Computed values

single Al adatom at an Sb-substituted A-type step of Al(111), with every second edge atom replaced by Sb / transition-state theory on PBEsol with r²SCAN+rVV10's prefactor (remark: the same calculation in r2SCAN+rVV10 missed its lab check on barriers; the adatom is metastable, as it's lower once it enters or rearranges the surface; the added element's arrangement is assumed) / rate per path of descending the step by a hop (25 °C) 23000 s⁻¹ / rate per path of descending the step by a hop (100 °C) 990000 s⁻¹ / rate per path of descending the step by a hop (250 °C) 7.2e+07 s⁻¹ / rate per path of descending the step by a hop (400 °C) 7.8e+08 s⁻¹
single Sb adatom at an A step (with a square microfacet) of Pt(111) / transition-state theory on RPBE with PBEsol's prefactor (remark: the same calculation in r2SCAN+rVV10 missed its lab check on barriers) / rate per path of descending the step by a hop (25 °C) 870 s⁻¹ / rate per path of descending the step by a hop (100 °C) 67000 s⁻¹ / rate per path of descending the step by a hop (250 °C) 9.5e+06 s⁻¹ / rate per path of descending the step by a hop (400 °C) 1.5e+08 s⁻¹
single Co adatom at an A step (with a square microfacet) of Ir(111) / transition-state theory on RPBE with r²SCAN+rVV10's prefactor (remark: the same calculation in r2SCAN+rVV10 missed its lab check on barriers) / rate per path of descending the step by a hop (25 °C) 1.3e+07 s⁻¹ / rate per path of descending the step by a hop (100 °C) 1.5e+08 s⁻¹ / rate per path of descending the step by a hop (250 °C) 2.4e+09 s⁻¹ / rate per path of descending the step by a hop (400 °C) 1.1e+10 s⁻¹
a single Au adatom at a B step (with a triangular microfacet) of Co(0001) / transition-state theory on RPBE (remark: the same calculation in r2SCAN+rVV10 missed its lab check on barriers) / rate per path of descending the step by a hop (25 °C) 1.6e+07 s⁻¹ / rate per path of descending the step by a hop (100 °C) 1.4e+08 s⁻¹ / rate per path of descending the step by a hop (250 °C) 1.7e+09 s⁻¹ / rate per path of descending the step by a hop (400 °C) 6.9e+09 s⁻¹